Simulation summary

cubic PtPdTi$_{6}$ [Pm-3], +2.25% biaxial strain in the (110) plane by HISS => lowest ω$_{opt}$(Γ) (< 0 if imaginary) 121.8 cm-1
SrTiPt2Al [I-4m2] by hybrid DFT (HSE06) => lowest ω$_{opt}$(Γ) (< 0 if imaginary) 103.6 cm-1